DFT results

formula; symmetry; system; method; remark; result
monoclinic HfO2; P2_1/c; Rh_Hf center, defect charge of -1; r2SCAN; such values missed their lab check; "initial-state chemical shift of the oxygen 1s binding energy for one atom 2.8 Å from the centre of the defect, referenced to the perfect lattice -0.92 eV; initial-state chemical shift of the oxygen 1s binding energy for one atom 3.4 Å from the centre of the defect, referenced to the perfect lattice -0.16 eV; initial-state chemical shift of the oxygen 1s binding energy for one atom 3.6 Å from the centre of the defect, referenced to the perfect lattice -0.17 eV; initial-state chemical shift of the oxygen 1s binding energy for one atom 5.3 Å from the centre of the defect, referenced to the perfect lattice -0.29 eV; initial-state chemical shift of the oxygen 1s binding energy for one atom 5.5 Å from the centre of the defect, referenced to the perfect lattice -0.28 eV"
monoclinic ZrO2; P2_1/c; W_Zr center, defect charge of +2; r2SCAN; such values missed their lab check; "O 1s BE(defective) − BE(pristine), initial state only, single atom, higher-valued of 2 kinds of site at 2.2 Å from the defect centre 0.72 eV; initial-state chemical shift of the oxygen 1s binding energy for one atom 3.7 Å from the centre of the defect, referenced to the perfect lattice 0.32 eV"
alpha-quartz SiO2; P3_221; As_Si-Ge_Si, defect charge of -1; r2SCAN; such values missed their lab check; "initial-state chemical shift of the oxygen 1s binding energy for one atom 0.8 Å from the centre of the defect, referenced to the perfect lattice -0.99 eV; initial-state chemical shift of the oxygen 1s binding energy for one atom 2.2 Å from the centre of the defect, referenced to the perfect lattice -2.36 eV; initial-state chemical shift of the oxygen 1s binding energy for one atom 2.3 Å from the centre of the defect, referenced to the perfect lattice -0.67 eV; O 1s binding energy shift from the defect-free crystal in the initial-state approximation, for one atom 2.8 Å from the defect centre (lower value of 2 site types at this distance) -2.30 eV; O 1s BE(defective) − BE(pristine), initial state only, single atom, higher-valued of 2 kinds of site at 2.8 Å from the defect centre -1.30 eV; initial-state chemical shift of the oxygen 1s binding energy for one atom 2.9 Å from the centre of the defect, referenced to the perfect lattice -0.62 eV"
ZnGaInO4; P2/m; Al_Zn-Vac_Zn, ordered rows of gallium and zinc, defect charge -1; r2SCAN; such values missed their lab check; mean initial-state O 1s binding energy shift of 2 atoms at 4.3 Å from the defect centre, relative to the pristine crystal -0.54 eV
HfZrO4; Pc; vacancy of Zr, polar orthorhombic phase, Hf and Zr in alternate (001) planes, charge -2; r2SCAN; such values missed their lab check; "initial-state chemical shift of the oxygen 1s binding energy for one atom 1.7 Å from the centre of the defect, referenced to the perfect lattice 0.96 eV; initial-state chemical shift of the oxygen 1s binding energy for one atom 2.1 Å from the centre of the defect, referenced to the perfect lattice 1.76 eV; initial-state chemical shift of the oxygen 1s binding energy for one atom 2.3 Å from the centre of the defect, referenced to the perfect lattice -1.08 eV; mean initial-state O 1s binding energy shift of 2 atoms at 2.4 Å from the defect centre, relative to the pristine crystal -0.95 eV; O 1s binding energy shift from the defect-free crystal in the initial-state approximation, for one atom 2.5 Å from the defect centre (lower value of 2 site types at this distance) -1.03 eV; O 1s BE(defective) − BE(pristine), initial state only, single atom, higher-valued of 2 kinds of site at 2.5 Å from the defect centre -0.90 eV"